First-principles data

Crystal & Space group & Case & Method & Substitutional energy [eV] \\
\hline
CaHBr2 & P-1 & Cl substituting for Br (site 2 of 2), 1 in 16 & PBEsol & -0.38 \\